DFT results

Cs2Hg3Se4 in C2/m, #12 by HSE06 → computed largest gap near EF 2.076 eV, computed E_LUMO − E_HOMO 2.076 eV; vs observed: Cs2Hg3Se4 (Ibam): band gap = 2.1 eV
Lu2Ir2O7 in Fd-3m, P substituting for O (next to 4 Lu), 1 in 28 by MACE-MPA-0 (machine-learned potential) → ΔE_sub 8.56 eV
Sr4CaB3N6 in Im-3m, #229, P substitutional on N (PN), 1/12 substitution by r²SCAN → ΔE_sub 1.76 eV
TiNiCuAl (1 1 0) in F-43m, #216, thickness t = 4.2 Å by r²SCAN+rVV10 → computed electronic band gap 0.00 eV
CrAsTe in Pca21, #29 by TPSS → magnetization M 1.00 μ_B/atom
SnGe in P-1, #2, Al substitutional on Sn (AlSn) (site 2 of 3), 1/12 substitution by HSE06 → ΔE_sub 0.32 eV
Rb2Ag2GeS4 in C2/c, #15 by r²SCAN+D3(BJ)-ATM → computed largest gap near EF 2.413 eV, computed E_LUMO − E_HOMO 2.413 eV
Ca2Pt3Cu in R-3m, #166, neutral Cu-site vacancy (VCu), 24-atom cell, μi = μi(pure element) by r²SCAN+rVV10 (remark: doubtful: it includes the strain energy of another functional's geometry) → formation energy 1.36 eV